First-principles data

Within GGA-PBE, HfZr2N3 in P2/m (+1.5% biaxial strain in the (001) plane) is found to have a d_max from N to its first coordination shell of 2.344 Å and an out-of-plane strain ε⊥ for the (001) orientation of -1.248 %.

Within PET-OMat-S (machine-learned potential), Cu3PSb in Pmm2 is found to have an isotropic shear modulus μ (Hill approximation) of 27.97 GPa and a Young's modulus (Voigt–Reuss–Hill average) of 74.88 GPa.

Within PET-OMAD-S (machine-learned potential), Ga3Al2NSb4 in Imm2 is found to have a frequency of the lowest Γ-point optical mode (negative values denote imaginary frequencies) of -52.20 cm⁻¹.

HfNbN2 in P4/mmm was studied in GGA-PBEsol, where its volume per atom equals 10.9 Å3/atom.

Cu2CdTiTe4 in I-42m was studied in PET-OMat-S (machine-learned potential), where its stiffness matrix element C44 equals 14.83 GPa, its ν (Hill average) equals 0.381, its longitudinal sound velocity vl (polycrystalline) equals 3.362 km s⁻¹, its transverse wave speed cT in a polycrystalline solid equals 1.472 km s⁻¹ and its Debye temperature from elastic wave velocities equals 160.1 K.

Within r²SCAN, LuAlO3 in P6_3/mmc (-1.5% biaxial strain in the (10-10) plane, other dimensions held) is found to have a strain energy of 8.482 meV per atom and an average in-plane stress (σxx + σyy)/2 (tensile > 0) of -7.472 GPa.

Within GGA-PBE, Sc3TaO7 in C222_1 (-2% biaxial strain in the (001) plane) is found to have an electron band mass of 1.40 m_e.

Within GGA-PBE, NaZnHBr2 in Pmmm (at 15 GPa) is found to have a volume per atom of 16.1 Å3/atom.